Computed values

Within RPBE//rev-vdW-DF2, the dissociation of Mo(acac)3* into Mo(acac)2* and acac* on Mo(110) with 11.4 preadsorbed Si atoms per nm² (1.75 nm² cell, acac: acetylacetonate) (remark: the barrier may be far too high, as the path may not begin at the reactant's lowest pose; the path may rise further; only an estimate, as no saddle converged; the reactant is unbound in this method, so this means little) is found to have an activation barrier from the adsorbed reactant of 0.89 eV. Within rev-vdW-DF2, the surface reaction NH3_ads → NH2_ads + H_ads on Ru(0001) with 6.9 × 10¹⁴ cm⁻² of preadsorbed Cl (A = 1.02 nm²) (remark: this method missed its lab check on clean surfaces' barriers) is found to have an activation barrier from the adsorbed reactant of 1.73 eV, a reverse activation barrier from the separately adsorbed products of 1.02 eV, an energy of the transition state relative to the gas-phase reactant of 0.58 eV and an energy of the transition state less that on the clean surface, both relative to the gas of 0.56 eV.